Computed values

We ran HSE06 on r2SCAN geometries on an O atom (bonded to 3 In and 1 Zn; 3.85 Å from the defect) at an O vacancy holding one H (charge +1; as H on metal; the missing O was bonded to 3 In; nearest metals In at 1.9 Å, In at 2.0 Å, In at 2.1 Å, Zn at 3.5 Å and In at 3.5 Å) in amorphous In-Zn-O with In:Zn = 5:1 (remark: such values missed their lab check; a learned potential made the glass) and found that its ¹⁷O C_Q is -2.42 MHz.

When an O atom (bonded to 1 Ga and 3 Zn; 2.55 Å from the defect) (the higher in coupling of 2 such) at an O vacancy with one H 2.4 Å away (charge -1; as H on metal; the missing O was bonded to 4 Zn; the metals nearest to the vacant site are Zn at 1.6 Å, Zn at 1.6 Å, Zn at 1.8 Å, Zn at 2.3 Å and Zn at 3.2 Å) in amorphous Ga-Zn oxide (Ga:Zn = 1:5) is calculated with LAK on r2SCAN geometries (remark: such values missed their lab check; a learned potential made the glass; the structure isn't a minimum in HSE06; it may ionize in a larger cell; metals trap two of the electrons, and in HSE06 such forms are almost never as stable as charge +1), the ¹⁷O C_Q is 3.06 MHz.

When an O atom (bonded to 1 In, 1 Ga and 1 Zn; 3.59 Å from the defect) at an O vacancy (charge +2; the missing O was bonded to 1 In, 1 Ga and 1 Zn; nearest metals In at 2.1 Å, Zn at 2.3 Å, Ga at 2.6 Å, Ga at 3.7 Å and Ga at 3.9 Å) in amorphous In-Ga-Zn-O (In:Ga:Zn = 1:2:1) is calculated with HSE06 on r2SCAN geometries (remark: such values missed their lab check; a learned potential made the glass), the ¹⁷O C_Q is 6.02 MHz.

We ran LAK on r2SCAN geometries on an O atom (bonded to 3 Ga; 2.79 Å from the defect) (the higher in coupling of 2 such) at an O vacancy holding one H (charge +1; as H on metal; the missing O was bonded to 3 Ga; nearest metals Ga at 1.7 Å, Ga at 2.3 Å, Ga at 2.5 Å, Ga at 2.9 Å and Ga at 3.3 Å) in amorphous Ga-Zn-O with Ga:Zn = 5:1 (remark: such values missed their lab check; a learned potential made the glass) and found that its ¹⁷O C_Q is 5.80 MHz.

When an O atom (bonded to 2 Ga and 2 Zn; 3.46 Å from the defect) at interstitial H (charge -1; as H on metal; nearest metals Ga at 1.6 Å, Ga at 2.0 Å, Ga at 2.5 Å, Ga at 3.1 Å and Zn at 3.4 Å) in amorphous Ga-Zn-O with Ga:Zn = 2:1 is calculated with HSE06 on r2SCAN geometries (remark: such values missed their lab check; a learned potential made the glass; usually not the lowest form at this charge), the ¹⁷O C_Q is -3.92 MHz.

When an O atom (bonded to 1 In and 2 Ga; 3.85 Å from the defect) at an O vacancy holding one H (charge -1; as H on metal; the missing O was bonded to 3 Ga; nearest metals Ga at 1.6 Å, In at 2.2 Å, Ga at 2.3 Å, Ga at 2.9 Å and Ga at 3.4 Å) in amorphous In-Ga-O with In:Ga = 1:2 is calculated with r²SCAN (remark: such values missed their lab check; a learned potential made the glass; metals trap two of the electrons, and in HSE06 such forms are almost never as stable as charge +1), the ¹⁷O C_Q is 5.45 MHz and the electric-field-gradient (EFG) asymmetry η is 0.56.

We ran LAK on r2SCAN geometries on an O atom (bonded to 3 In and 1 Zn at 2.09 to 2.23 Å) in amorphous In-Ga-Zn-O (In:Ga:Zn = 3:2:1) (defect-free, quenched sample 5) (remark: such values missed their lab check; a learned potential made the glass) and found that its ¹⁷O C_Q is 1.88 MHz.

When an O atom (neighbours Ga at 1.87 Å (which has 4 O), Zn at 1.97 Å (4 O), Ga at 2.05 Å (4 O), Zn at 2.12 Å (4 O); 2.38 Å from the defect) at an O vacancy with one H 2.3 Å away (charge -1; as H on metal; the missing O was bonded to 2 In and 2 Zn; the metals nearest to the vacant site are Zn at 1.6 Å, In at 1.8 Å, Zn at 1.9 Å, In at 2.3 Å and Ga at 3.4 Å) in InGaZnO4 (amorphous, quench rate = 270 K/ps) is calculated with LAK on r2SCAN geometries (remark: such values missed their lab check; a learned potential made the glass; it may ionize in a larger cell; metals trap two of the electrons, and in HSE06 such forms are almost never as stable as charge +1; the sign means little, as η is near 1), the ¹⁷O C_Q is 3.38 MHz and the electric-field-gradient (EFG) asymmetry η is 0.97.

We ran LAK on r2SCAN geometries on an O atom (bonded to 3 In at 2.05 to 2.14 Å) in amorphous In-Ga-Zn-O (In:Ga:Zn = 2:1:3) (defect-free, quenched sample 7) (remark: such values missed their lab check; a learned potential made the glass) and found that its ¹⁷O C_Q is 3.24 MHz.

We ran HSE06 on r2SCAN geometries on an O atom (bonded to 2 In and 1 Ga; 3.93 Å from the defect) at interstitial H (charge +1; as a hydroxyl; nearest metals In at 2.5 Å, In at 2.6 Å, In at 2.8 Å, Ga at 2.9 Å and In at 3.0 Å) in amorphous In-Ga-O with In:Ga = 2:1 (remark: such values missed their lab check; a learned potential made the glass; includes a lasting rearrangement of the glass) and found that its ¹⁷O C_Q is 4.66 MHz.

When an O atom (bonded to 2 In, 1 Ga and 1 Zn; 3.50 Å from the defect) at an O vacancy holding one H (charge -1; as H on metal; the missing O was bonded to 3 In and 1 Ga; nearest metals Ga at 1.8 Å, In at 2.2 Å, In at 2.4 Å, In at 2.5 Å and Ga at 3.4 Å) in amorphous In-Ga-Zn-O (In:Ga:Zn = 2:1:2) is calculated with HSE06 on r2SCAN geometries (remark: such values missed their lab check; a learned potential made the glass; it may ionize in a larger cell; metals trap two of the electrons, and in HSE06 such forms are almost never as stable as charge +1), the ¹⁷O C_Q is 1.67 MHz.

When an O atom (bonded to 3 Ga; 2.82 Å from the defect) at an O vacancy with one H 2.2 Å away (charge -1; as H on metal; the missing O was bonded to 3 Ga; the metals nearest to the vacant site are Ga at 1.5 Å, Ga at 1.6 Å, Ga at 2.2 Å, In at 3.2 Å and Ga at 3.4 Å) in amorphous In-Ga-O with In:Ga = 1:5 is calculated with HSE06 on r2SCAN geometries (remark: such values missed their lab check; a learned potential made the glass; metals trap two of the electrons, and in HSE06 such forms are almost never as stable as charge +1), the ¹⁷O C_Q is 5.20 MHz.

When an O atom (bonded to 2 In and 2 Zn at 1.95 to 2.20 Å) in amorphous In-Zn-O with In:Zn = 2:1 (defect-free, quenched sample 5) is calculated with r2SCAN with semicore states (remark: such values missed their lab check; a learned potential made the glass), the ¹⁷O C_Q is -2.00 MHz.

We ran LAK on r2SCAN geometries on an O atom (bonded to 3 Ga; 3.09 Å from the defect) at an O vacancy holding one H (charge +1; as H on metal; the missing O was bonded to 3 Ga; nearest metals Ga at 1.7 Å, Ga at 2.0 Å, Ga at 2.3 Å, Ga at 3.3 Å and In at 3.5 Å) in amorphous In-Ga-O with In:Ga = 1:1 (remark: such values missed their lab check; a learned potential made the glass) and found that its ¹⁷O C_Q is 4.73 MHz.

We ran LAK on r2SCAN geometries on an O atom (bonded to 1 Ga and 3 Zn; 2.96 Å from the defect) at an O vacancy with one H 4.2 Å away (charge -1; as H on metal; the missing O was bonded to 1 In and 3 Zn; the metals nearest to the vacant site are Ga at 1.5 Å, In at 1.8 Å, Zn at 2.5 Å, Zn at 2.6 Å and Zn at 3.3 Å) in amorphous In-Ga-Zn-O (In:Ga:Zn = 1:1:4) (remark: such values missed their lab check; a learned potential made the glass; metals trap two of the electrons, and in HSE06 such forms are almost never as stable as charge +1; the sign means little, as η is near 1) and found that its ¹⁷O C_Q is -2.88 MHz.

When an O atom (of a hydroxyl; neighbours Zn at 1.92 Å (which has 4 O), Zn at 2.04 Å (4 O), In at 2.35 Å (6 O); H at 1.000 Å; 1.0 Å from the defect) at interstitial H (charge -1; as a hydroxyl; nearest metals Zn at 2.3 Å, Zn at 2.4 Å, In at 2.8 Å, Zn at 3.0 Å and In at 3.0 Å) in amorphous In-Zn-O with In:Zn = 1:2 is calculated with r²SCAN (remark: such values missed their lab check; a learned potential made the glass; it may ionize in a larger cell; metals trap two of the electrons, and in HSE06 such forms are almost never as stable as charge +1), the ¹⁷O C_Q is -3.95 MHz and the electric-field-gradient (EFG) asymmetry η is 0.34.

We ran r2SCAN with semicore states on an O atom (bonded to 2 In and 2 Ga at 1.87 to 2.18 Å) in amorphous In-Ga-Zn-O (In:Ga:Zn = 2:3:1) (defect-free, quenched sample 4) (remark: such values missed their lab check; a learned potential made the glass) and found that its ¹⁷O C_Q is 2.08 MHz.

When an O atom (neighbours Ga at 1.86 Å (which has 4 O), Ga at 1.87 Å (4 O), In at 2.10 Å (4 O); 2.46 Å from the defect) at interstitial H (charge -1; as H on metal; nearest metals Ga at 1.8 Å, In at 1.9 Å, Ga at 2.8 Å, Ga at 3.0 Å and Zn at 3.2 Å) in amorphous In-Ga-Zn-O (In:Ga:Zn = 1:4:1) is calculated with LAK on r2SCAN geometries (remark: such values missed their lab check; a learned potential made the glass; usually not the lowest form at this charge), the ¹⁷O C_Q is 2.88 MHz and the electric-field-gradient (EFG) asymmetry η is 0.42.

When an O atom (bonded to 1 Ga and 2 Zn; 3.09 Å from the defect) at an O vacancy (charge +2; the missing O was bonded to 2 Ga and 1 Zn; nearest metals Ga at 2.0 Å, Ga at 2.1 Å, Zn at 2.5 Å, Ga at 3.3 Å and Ga at 3.4 Å) in amorphous Ga-Zn oxide (Ga:Zn = 1:1) is calculated with LAK on r2SCAN geometries (remark: such values missed their lab check; a learned potential made the glass), the ¹⁷O C_Q is -2.40 MHz.

When an O atom (bonded to 3 In; 3.75 Å from the defect) at interstitial H (charge -1; as a hydroxyl; nearest metals In at 2.3 Å, In at 2.4 Å, In at 2.7 Å, In at 2.9 Å and In at 2.9 Å) in amorphous In-Ga-O with In:Ga = 3:1 is calculated with LAK on r2SCAN geometries (remark: such values missed their lab check; a learned potential made the glass; metals trap two of the electrons, and in HSE06 such forms are almost never as stable as charge +1), the ¹⁷O C_Q is 4.78 MHz.

We ran LAK on r2SCAN geometries on an O atom (bonded to 4 Zn at 1.92 to 2.02 Å) in amorphous In-Zn-O with In:Zn = 1:5 (defect-free, quenched sample 5) (remark: such values missed their lab check; a learned potential made the glass) and found that its ¹⁷O C_Q is 1.47 MHz.

When an O atom (bonded to 4 In and 1 Zn; to 3 In and 1 Zn without the defect; 3.08 Å from the defect) at an O vacancy (charge 0; the missing O was bonded to 4 In; nearest metals In at 2.0 Å, In at 2.1 Å, In at 2.2 Å, In at 2.6 Å and Ga at 3.5 Å) in amorphous In-Ga-Zn oxide (In:Ga:Zn = 3:1:2) is calculated with r²SCAN (remark: such values missed their lab check; a learned potential made the glass; includes a lasting rearrangement of the glass), the ¹⁷O C_Q is 2.97 MHz and the electric-field-gradient (EFG) asymmetry η is 0.34.

We ran r²SCAN on an O atom (neighbours In at 2.07 Å (which has 5 O), In at 2.08 Å (5 O), In at 2.17 Å (6 O); 2.62 Å from the defect) at an O vacancy (charge 0; the missing O was bonded to 3 In and 1 Zn; nearest metals In at 2.1 Å, In at 2.1 Å, Zn at 2.6 Å, In at 2.9 Å and Zn at 3.7 Å) in amorphous In-Ga-Zn-O (In:Ga:Zn = 10:1:1) (remark: such values missed their lab check; a learned potential made the glass; the sign means little, as η is near 1) and found that its ¹⁷O C_Q is -3.94 MHz and its electric-field-gradient (EFG) asymmetry η is 0.89.